First-principles data

Calculations on a RhRuTaGe(100) slab (I-4m2) (8.0 Å thin film) with BEEF-vdW yield a WF of 4.72 eV.
Calculations on a sheet of SnGeBi4Te8 (Cm) (2 layers) with rev-vdW-DF2 (remark: doubtful) yield a WF of 5.34 eV.
With LDA, we obtain for an AlCo2Si2(10-10) slab (P-3m1) (10.1 Å thin film) a WF of 4.88 eV.
Calculations on a MgSrBa2(110) slab (P4mm) (15.0 Å thin film) with r²SCAN+SOC yield a WF of 2.48 eV.
With LDA, we obtain for an isolated sheet of HfSTe a WF of 5.10 eV.
With HSE06, we obtain for the (001) surface of NiAu (P4/nmm) (13.9 Å film) (remark: doubtful) a WF of 4.78 eV.
Calculations on a PdNbTa(100) slab (P4/nmm) (6.5 Å thin film) with SCAN+rVV10 yield a WF of 3.98 eV.
Calculations on a (110) slab of Ni2W (film thickness ~11 Å, {111}-oriented with respect to the parent cubic axes, Fe in place of the outermost Ni) with PBEsol yield a WF of 5.26 eV.
Calculations on a (100) slab of Nb2Se (roughly 14 Å in thickness, outermost Nb sites occupied by Sb) with optB88-vdW yield a WF of 4.19 eV.
With WC, we obtain for a MoNb(110) slab (Pm-3m) (6.8 Å thin film) a WF of 4.24 eV.
With BLYP, we obtain for a TiAl3-type Pd3V(100) slab (5.7 Å thin film) (remark: not the ground state; doubtful) a WF of 4.14 eV.
With HSE06, we obtain for a V2TiC2(11-20) slab (R-3m) (5.9 Å thin film) a WF of 3.47 eV.
Calculations on an AlCu2Sc(110) slab (Fm-3m) (6.5 Å thin film) with SOGGA yield a WF of 3.94 eV.
With PBEsol, we obtain for an Y3MgN(10-10) slab (R-3c) (7.9 Å thin film) a WF of 2.92 eV.
With TASK, we obtain for a Pt3Fe(10-10) slab (P63/mmc) (9.5 Å thin film) a WF of 5.02 eV.
With r²SCAN+D3(BJ)-ATM, we obtain for a ζ-V4C3(10-11) slab (12.5 Å thin film) a WF of 4.77 eV.
With r²SCAN, we obtain for the (0001) surface of Au2CuZn4 (R-3m) (13.6 Å film) a WF of 4.12 eV.
With optB88-vdW, we obtain for the (110) surface of Sr2P (Fd-3m) (11.0 Å film) a WF of 1.71 eV.
Calculations on a (001) film of MnSi2 (about 15 Å thick, with Au for the outermost Si) with r²SCAN (remark: doubtful) yield a WF of 4.70 eV.
Calculations on a Ge3C2(110) slab (Imm2) (4.9 Å thin film) with r²SCAN (remark: doubtful) yield a WF of 5.11 eV.
With LDA, we obtain for a RuMgAs(10-10) slab (P-62m) (11.6 Å thin film) a WF of 4.43 eV.
Calculations on an AgAsS(001) slab (Pnma) (8.9 Å thin film) with r²SCAN yield a WF of 4.86 eV.
With HSE06, we obtain for a (100) slab of Al5Pd2Zr (about 10 Å thick, orientation given in the ordered crystal's axes, with gallium in place of the outermost aluminum) a WF of 4.49 eV.
Calculations on a (010) slab of RuTa (with a thickness of about 10 Å) with HSE12s yield a WF of 3.86 eV.